PBEsol (partly with r2SCAN force constants) + T-matrix and Boltzmann transport run on zinc-blende aluminium arsenide, H_i center, net charge -1 per defect, number density 1 x 10^20/cm^3, scattering by free charge carriers excluded (remark: the same calculation in r2SCAN missed its lab check on dopants that give free carriers; the defect's scattering is probably a little low) finished: lattice thermal conductivity at 300 K with defect scattering from force-constant changes only (defect mass neglected) = 32.2 W m⁻¹ K⁻¹
transition-state theory on optB88-vdW//r2SCAN+rVV10 run on pristine Ru(0001), reaction [C6H5N]H* + Ta(NtBu)(NMe2)3 → [C6H5N]Ta(NtBu)(NMe2)2* + HNMe2 (Ta(NtBu)(NMe2)3 = (tert-butylimido)tris(dimethylamido)tantalum) at a full inhibitor layer of aniline (bound by aniline → C6H6N* + ½ H2; 1.9 per nm²), supercell area 1.57 nm², p_gas = 10 Pa (remark: not checked against measurements; with estimated vibrations) finished: log10 of the net rate per site in s⁻¹ at 150 °C, ignoring competing reactions = -0.8, log10 of the net rate per site in s⁻¹ at 250 °C, ignoring competing reactions = -2.0, log10 of the net rate per site in s⁻¹ at 350 °C, ignoring competing reactions = -2.7